alpha-quartz silicon dioxide, K in an interstitial position, lowest-energy configuration for each charge state; DFT-r2SCAN (remark: depends on the cell's size; not checked against measurements); relaxation volume (charge +1, Fermi level at the valence band top): 32.0 Å³; relaxation volume (charge +1, Fermi level at the conduction band bottom): 46.9 Å³; slope of the formation energy with tensile biaxial strain in the (001) plane (charge +1, Fermi level at the valence band top): -157 meV/%; slope of the formation energy with tensile strain under uniaxial stress along [100] (charge +1, Fermi level at the valence band top, minimum over orientations): -85 meV/%; slope of the formation energy with tensile strain under uniaxial stress along [100] (charge +1, Fermi level at the valence band top, maximum over orientations): -27 meV/%
aluminium nitride, O–vacancy complex (O_{N}–V_{N}), lowest-energy configuration for each charge state; DFT-HSE06 (remark: not checked against measurements); relaxation volume (charge -1, Fermi level at the valence band top): 1.9 Å³; relaxation volume (charge -1, Fermi level at the conduction band bottom): -5.1 Å³; slope of the formation energy with tensile biaxial strain in the (001) plane (charge -1, Fermi level at the valence band top): 3 meV/%; slope of the formation energy with tensile strain under uniaxial stress along [100] (charge -1, Fermi level at the valence band top, minimum over orientations): -39 meV/%; slope of the formation energy with tensile strain under uniaxial stress along [100] (charge -1, Fermi level at the valence band top, maximum over orientations): 21 meV/%
monoclinic zirconium oxide, Sn at the Zr position, lowest-energy configuration for each charge state; HSEsol (remark: not checked against measurements); relaxation volume (charge -2, Fermi level at the valence band top): 16.6 Å³; relaxation volume (charge -2, Fermi level at the conduction band bottom): 14.4 Å³; slope of the formation energy with tensile biaxial strain in the (001) plane (charge -2, Fermi level at the valence band top): -265 meV/%; slope of the formation energy with tensile strain under uniaxial stress along [100] (charge -2, Fermi level at the valence band top): -170 meV/%
hafnium zirconate (Pc, #7), C–vacancy complex (C_{O}–V_{O}), chemically ordered alloy, most stable configuration at every charge state; DD-r2SCAN (remark: not checked against measurements); relaxation volume (charge +2, Fermi level at the valence band top): 3.3 Å³; relaxation volume (charge +2, Fermi level at the conduction band bottom): 7.6 Å³; slope of the formation energy with tensile biaxial strain in the (001) plane (charge +2, Fermi level at the valence band top): -58 meV/%; slope of the formation energy with tensile strain under uniaxial stress along [100] (charge +2, Fermi level at the valence band top): -6 meV/%
diamond (carbon), Zr in an interstitial position, at the global minimum of its migration energy profile; DD-r2SCAN (remark: depends on the cell's size; the same calculation in r2SCAN missed its lab check); relaxation volume (charge 0): 27.6 Å³
sinoite (disilicon dinitride oxide), C at the N position, lowest-energy configuration for each charge state; HSEsol (remark: not checked against measurements); relaxation volume (charge 0): 4.8 Å³
elemental silicon, Sn–N complex (Sn_{Si}–N_{i}), lowest-energy configuration for each charge state; DD-r2SCAN; relaxation volume (charge +1, Fermi level at the valence band top): 17.2 Å³; relaxation volume (charge +1, Fermi level at the conduction band bottom): 14.4 Å³; slope of the formation energy with tensile biaxial strain in the (001) plane (charge +1, Fermi level at the valence band top, minimum over orientations): -220 meV/%; slope of the formation energy with tensile biaxial strain in the (001) plane (charge +1, Fermi level at the valence band top, maximum over orientations): 38 meV/%; slope of the formation energy with tensile strain under uniaxial stress along [110] (charge +1, Fermi level at the valence band top, minimum over orientations): -134 meV/%; slope of the formation energy with tensile strain under uniaxial stress along [110] (charge +1, Fermi level at the valence band top, maximum over orientations): 100 meV/%
dinickel silicide (Pnma, #62), off-center O on the Si site; DFT-r2SCAN; relaxation volume (192-site supercell): -0.4 Å³; distance from the defect atom to the nearest Ni atom: 1.95 Å; displacement of the O defect atom from the center of its site: 0.74 Å; Bader charge of the O defect atom: -1.02 e